formula & symmetry & system & theory & remark & result \\
\hline
TaNbWMo & Cmm2 & - & AM05 & - & N(E) within ~0.4 eV of E$_{F}$ 0.705 states/eV per atom \\
Nb$_{5}$Ir$_{7}$ & Pmm2 & - & HSE & - & N(E) within ~0.4 eV of E$_{F}$ 0.653 states/eV per atom \\
Zr$_{6}$PtSb$_{2}$ & P31m & $\mathrm{As_{Sb}}$, site fraction 1/12 & MS-B86bl & - & N(E) within ~0.4 eV of E$_{F}$ 0.718 states/eV per atom \\
Cu$_{2}$In & Fd-3m & - & vdW-DF2 & doubtful & N(E) within ~0.4 eV of E$_{F}$ 0.284 states/eV per atom \\
TaCu$_{3}$ & P4/mmm & $\mathrm{Ni_{Cu}}$ (13-fold site), site fraction 1/24 & r2SCAN+rVV10 & - & N(E) within ~0.4 eV of E$_{F}$ 0.562 states/eV per atom \\
Sc$_{5}$Si$_{2}$Sb & Fmmm & neutral $\mathrm{V_{Sc}}$ (4-fold site), periodic cell with 32 atoms & DFT-LDA & - & N(E) within ~0.4 eV of E$_{F}$ 1.128 states/eV per atom \\
In$_{2}$NSb & Pmc2$_{1}$ & - & GGA-PBEsol & - & N(E) within ~0.4 eV of E$_{F}$ 0.272 states/eV per atom; G$_{H}$ 19.97 GPa; Young's modulus (Voigt–Reuss–Hill average) 54.73 GPa; isotropic Poisson ratio (VRH) 0.370; speed of sound (longitudinal, polycrystalline) 3.871 km s⁻¹; polycrystalline transverse sound velocity 1.758 km s⁻¹ \\
NbVMoAl & Ama2 & - & BEEF-vdW & - & N(E) within ~0.4 eV of E$_{F}$ 1.168 states/eV per atom; formation energy referenced to the Ama2 phases of V$_{2}$MoAl and Nb$_{2}$MoAl 36.63 meV/atom \\
Sr2Zn4AlSn3 & C222 & - & HSE & - & N(E) within ~0.4 eV of E$_{F}$ 0.197 states/eV per atom \\
Sc$_{3}$Cu$_{4}$Ge$_{4}$ & Immm & - & r²SCAN & - & N(E) within ~0.4 eV of E$_{F}$ 0.240 states/eV per atom \\
ZrTi$_{3}$C$_{2}$S$_{2}$ & P3m1 & neutral $\mathrm{C_{S}}$ (next to 6 Ti), periodic cell with 32 atoms & SCAN+rVV10 & - & N(E) within ~0.4 eV of E$_{F}$ 0.306 states/eV per atom \\
MnNiN$_{2}$ & I-42d & - & rMS-RPBEl & - & N(E) within ~0.4 eV of E$_{F}$ 0.688 states/eV per atom \\
Al3C & R-3m & Ga substituting for Al (12-fold site), 1 in 21 & TASK & - & N(E) within ~0.4 eV of E$_{F}$ 0.211 states/eV per atom \\
Mg4Au2Sn & R-3m & Pb substituting for Sn, 1 in 4 & GGA-PBEsol & - & N(E) within ~0.4 eV of E$_{F}$ 0.339 states/eV per atom \\
CoSn$_{2}$ & I4/mcm & $\mathrm{As_{Co}}$, site fraction 1/8 & SCAN+rVV10 & - & N(E) within ~0.4 eV of E$_{F}$ 0.549 states/eV per atom \\
Co$_{2}$AgCu$_{2}$ & R3m & $\mathrm{Li_{Cu}}$ (next to 6 Co and 6 Cu), site fraction 1/14 & r²SCAN & - & N(E) within ~0.4 eV of E$_{F}$ 0.543 states/eV per atom; degree of spin polarisation around E$_{F}$ -51.86 %; total spin magnetic moment of the cell 25.88 Bohr magnetons; maximum local spin moment 1.986 Bohr magnetons \\